Calculated properties

Formula; System; Theory; Remark; Zn 2p3/2 final-state shift vs. the substrate line [eV]
hydroxylated wurtzite ZnO(0001) (5.6 bridging OH/nm²); "surface Zn atom (bonded to 3 O, and to O of the adsorbate; 1.2 Å below the adsorbate-free surface's top heavy atom) beside reacted H2O2 (split into HO2 (on Zn) and H (on O)), coverage = 0.92/nm2"; r2SCAN ΔSCF on r2SCAN+rVV10 geometries; "the slab has an unscreened polarization field; other products may be lower"; 0.19